Computed values

## Y4CuSn8 [Pmm2], Hf substituting for Y (site 3 of 4), 1 in 8
PET-OMat-S (machine-learned potential) results
substitutional energy: 1.32 eV

## MnFe2Ni(11-20) slab [P3m1], 6.1-Å-thick slab
DFT-PBEsol results
remark: doubtful: the cells may differ in a second way, such as a distortion that only some of them made, so their differences needn't come from the stated change
vacuum work function: 4.09 eV

## Hf6FeAs2 [P-62m]
PET-OMat-S (machine-learned potential) results
second-order elastic constant C44: 82.36 GPa
frequency of the highest optical mode at Γ in the computed cell: 217.2 1/cm
Poisson's ratio (Voigt–Reuss–Hill average): 0.295
vL (polycrystal): 4.144 km/s
isotropic aggregate VS: 2.235 km/s
Debye temperature (elastic): 279.3 K

## YPt2Ge(11-20) slab [P63/mmc], 10.8-Å-thick slab
DFT (r2SCAN) results
E_surf: 1.37 J m-2

## AgZn2Ga [R3m], indium at the zinc position (site 1 of 2), x_In = 12.5%
DFT (LDA) results
density of states N(E) averaged over approximately EF ± 0.4 eV: 0.311 states/eV per atom

## ScZr4N [P-1], neutral N vacancy, 36-atom cell
DFT (r2SCAN) results
density of states N(E) averaged over approximately EF ± 0.4 eV: 0.912 states/eV per atom

## Fe3Ge [Pm-3m], Pt substituting for Ge, 1 in 8
DFT-PBEsol results
density of states N(E) averaged over approximately EF ± 0.4 eV: 0.826 states/eV per atom
spin polarisation of the electronic states near the Fermi level: -35.92 %
net magnetic moment of the simulation cell (spin only): 52.83 μB
maximum atom-resolved spin moment: 2.250 μB

## NiAgCu4Al2(11-20) slab [R3m], 4.1-Å-thick slab
r2SCAN+rVV10 results
calculated energy band gap: 0.00 eV